With r2SCAN, we obtain for the (001) facet of As₃Be₂PSn₂ (#5) (terminated by As over Sn) a vacuum work function of 4.6 eV. With r2SCAN, we obtain for the (001) surface of Hg2Ge2AsP3 (C2) (ending in As over Hg) a vacuum work function of 4.4 eV. With r2SCAN, we obtain for the (511̄) facet of intermetallic PtIn (#12) (terminated by PtIn₂ over Pt) a vacuum work function of 4.6 eV. Calculations on the (100) facet of intermetallic NiPt₅ (#123) (terminated by a half-occupied layer of NiPt₂ over 3 Pt) with r2SCAN yield a vacuum work function of 5.2 eV. With r2SCAN, we obtain for the (101̄0) facet of rhombohedral CNi₃ (terminated by CNi3 over CNi3) a vacuum work function of 4.8 eV. With r2SCAN, we obtain for the (001) facet of intermetallic BaPt₂Sn₂ (#11) (terminated by Pt over 2 Sn) a vacuum work function of 4.9 eV. Calculations on the (110) surface of Y5Al2Sb (I4/mcm) (ending in half a plane of Y over Al) with r2SCAN yield a vacuum work function of 3.4 eV. Calculations on the (001) surface of SrZn2Sn2 (P21/m) (ending in half a plane of Sr over Zn) with r2SCAN yield a vacuum work function of 3.0 eV. Calculations on the (100) facet of NaZn13-type Cu₁₃La (terminated by La over 2 Cu) with r2SCAN yield a vacuum work function of 2.7 eV. With r2SCAN, we obtain for the (101) facet of W₂C (tungsten carbide) (#58) (terminated by W over C) a vacuum work function of 4.4 eV. In the lab, W2C (phase not stated) shows a work function of 4.58 eV (Richardson value, A = 190 A/cm2K2, thermionic emission). With r2SCAN, we obtain for the (100) facet of tetragonal Si₃W₅ (terminated by W over Si) a vacuum work function of 4.3 eV. Calculations on the (001) facet of Ca₃Pd₇Si₄ (calcium palladium silicide) (#12) (terminated by a half-occupied layer of Si over PdSi) with r2SCAN yield a vacuum work function of 3.9 eV. With r2SCAN, we obtain for the (101̄0) facet of Ca₉Sn₃O₂ (calcium tin oxide) (#164) (terminated by 2 Ca over CaSnO, 2 Ca and CaSnO) a vacuum work function of 3.1 eV. With r2SCAN+rVV10, we obtain for the (101̄) facet of TaNi₂Te₃ (tantalum nickel telluride) (#11) (terminated by 2 Te over Te) a vacuum work function of 4.7 eV. With r2SCAN, we obtain for the (001) facet of intermetallic ScRhAu₂ (#123) (terminated by a half-occupied layer of Au over ScRh) a vacuum work function of 4.5 eV. Calculations on the (111) facet of cubic Laves phase Al₂Tb (terminated by Tb over Al) with r2SCAN yield a vacuum work function of 3.2 eV. Calculations on the (100) facet of Ca₁₉Ag₈N₇ (calcium silver nitride) (#225) (terminated by Ag₄N over 5 Ca) with r2SCAN yield a vacuum work function of 2.8 eV. With r2SCAN, we obtain for the (10-14) surface of Ag4SnP10 (R3m) (ending in 3 P over Ag) a vacuum work function of 5.1 eV. With r2SCAN, we obtain for the (110) facet of intermetallic Sr₃Hg₂ (#127) (terminated by a half-occupied layer of Sr over Sr) a vacuum work function of 2.6 eV. Calculations on the (100) surface of TbCu4Au (F-43m) (ending in 2 Cu over Au) with r2SCAN yield a vacuum work function of 4.2 eV. Calculations on the (001) facet of intermetallic Mg₅ZrPd₆ (#71) (terminated by Mg₂Pd₂ over MgZrPd₂) with r2SCAN yield a vacuum work function of 4.1 eV. Calculations on the (001) facet of Y₂CdGe₂ (yttrium cadmium germanide) (#127) (terminated by CdGe₂ over 2 Y) with r2SCAN yield a vacuum work function of 4.7 eV. With r2SCAN, we obtain for the (100) facet of Ag₂NiRhO₄ (silver nickel rhodium oxide) (#10) (terminated by O over AgNi) a vacuum work function of 5.3 eV. Calculations on the (111) facet of cubic Laves phase Fe₂Gd (terminated by a half-occupied layer of Fe over Gd) with r2SCAN yield a vacuum work function of 2.8 eV.